compound; symmetry; system; functional; remark; result
a Ga vacancy with added 3 H near the interface of amorphous Al2O3 on amorphous InGaZnO4; -; 0.4 Å into the amorphous InGaZnO4 from interface 1; r2SCAN meta-GGA; "one site in one model; a metastable level in HSE06; the same calculation in HSE06 missed its lab check"; transition level above valence band of amorphous InGaZnO4 (+2/+1) 0.33 eV
(401)/[010] symmetric tilt GB of rutile TiO2; -; -; HSE06 hybrid DFT; "from thin grains and few k-points, so it can be tenths of an eV off; the two grains' band edges are offset, which narrows the gap; may depend on the cell's size; a lower structure may exist; the boundary is a wide layer"; "calculated band gap 3.48 eV; highest occupied level relative to the bulk valence band maximum -0.23 eV; lowest empty level relative to the bulk conduction band minimum 0.11 eV"
decomposition of surface-bound CH3CH2CHCH2 to surface-bound CH3CHCHCH2 and hydrogen adatom on Rh(111); -; -; r2SCAN+rVV10//rev-vdW-DF2; "the same calculation in rev-vdW-DF2 missed its lab check; the slab's lower magnetic state isn't used"; "activation barrier from the adsorbed reactant 0.29 eV; energy of the transition state relative to the gas-phase reactant -1.40 eV"
monoclinic HfO2; P21/c; P on O's site, on the O site with 3 Hf neighbours at a mean 2.08 Å, net spin 1 μB at charge +2 and 0 μB at charge +1, in a metastable form at charge +1; HISS; "it has rearranged away from the named sites; one charge is never the lowest (negative U); such values missed their lab check"; "relaxation energy (charge +2, from the geometry of charge +1) 1.04 eV; Huang Rhys factor (charge +2, from the geometry of charge +1) 26; effective phonon energy (charge +2, along the +2/+1 configuration coordinate) 34 meV; relaxation energy (charge +1, from the geometry of charge +2) 1.05 eV; Huang Rhys factor (charge +1, from the geometry of charge +2) 26; effective phonon energy (charge +1, along the +2/+1 configuration coordinate) 34 meV"
the gas-phase abstraction GaF3 + CH3 → GaF2 + CH3F; -; -; CCSD(T)//ωB97X-D3(BJ); "the same calculation in ωB97M-V missed its lab check on activation energies; a large T1 diagnostic; its basis overbinds saddles with such heavy atoms, so the barrier is probably too low"; activation enthalpy at 298 K (from separated reactants, doublet path) 132.8 kJ/mol
an isolated pair of neutral Co and Ni atoms; -; lowest electronic state found, relative to the separate atoms; scalar-relativistic MP2; "not checked against measurements; less sure, as one determinant describes the pair poorly; far from CCSD(T), as second order isn't enough"; "interaction energy (1.3 Å apart) 11.61 eV; interaction energy (1.4 Å apart) 5.919 eV"
CH3C(C)(CH3)NH2 adsorbed on Co(0001); -; -; rev-vdW-DF2; -; "shortest bond from adsorbate C to surface Co 1.83 Å; shortest bond from adsorbate N to surface Co 2.09 Å; longest C-C bond length within the adsorbate 1.53 Å; C-N bond length within the adsorbate 1.51 Å"
HBr on a fluorinated β-Ga2O3(010) slab with 2.9 terminal and 8.7 bridging F per square nanometre; -; coverage 0.73 per nm², intact; r2SCAN+rVV10; "the surface is metastable, as it has a lower form; at best metastable, as a reacted form is lower in r2SCAN+rVV10"; "net Bader charge on the adsorbate 0.09 e; vacuum level shift on adsorption -0.31 eV"